First-principles data

According to r2SCAN+SOC, FeSi-type AlPt (+0.5% uniaxial strain along [110]) has a DOS within ~0.2 eV of E_F of 0.191 states/eV per atom, an energy difference ΔE with respect to the unstrained lattice of 0.243 meV per atom and a uniaxial stress (tension positive) of 1.062 GPa. At the BEEF-vdW level, orthorhombic Ta₂TiGe₆ in C222, No. 21 shows an E_form of -0.25 eV per atom. At the PBEsol+SOC level, tetragonal PdMn in P4/mmm, No. 123 (remark: not the ground state; doubtful: the k-mesh, or the interpolation on it, may be too coarse) shows a DOS within ~0.2 eV of E_F of 0.499 states/eV per atom. At the PBEsol level, tetragonal MoLiKO₄ in I4̄, No. 82 shows an E_form of -2.14 eV per atom. At the HSE06 level, trigonal Mo₃NbCN₃ in P3m1, No. 156 shows a calculated electronic band gap of 0.00 eV. According to LDA, triclinic CH₃F₂NOS in P1̄, No. 2 (at 2 GPa) has a calculated minimum direct band gap of 5.300 eV. According to LDA, AgCuZn4 in C2/m has a DOS within ~0.2 eV of E_F of 0.211 states/eV per atom. According to HSEsol, tetragonal Ni₃VSe₄ in P4̄2m, No. 111 (+1% biaxial strain in the (001) plane) has a calculated electronic band gap of 0.00 eV. According to optPBE-vdW, Zr4S2Se5Te in P3m1 has a reflectivity R(λ = 589 nm) of 44.99 %, a refractive index n (λ = 589 nm) of 2.949, a k at 589 nm of 2.419, a refractive index n (λ = 193 nm) of 1.423 and a k at 193 nm of 1.798. According to PBEsol, tetragonal Cu₂Y₂Sr₃O₅Se₂ in I4/mmm, No. 139 has a calculated electronic band gap of 1.10 eV. At the r2SCAN+D3(BJ) level, trigonal Al₃Ga₅Te₃Se₅ in P3m1, No. 156 (+3.6% shear strain between [11-20] and [1-100]) shows an average nearest-neighbor distance of 2.487 Å, a minimum first-shell distance around Ga of 2.414 Å and a largest Ga–ligand distance in the first coordination shell of 2.620 Å. At the LAK level, MnNaSi₂O₆ clinopyroxene (spins ferromagnetic) (remark: doubtful: it includes the strain energy of another functional's geometry) shows an E_form of -2.75 eV per atom.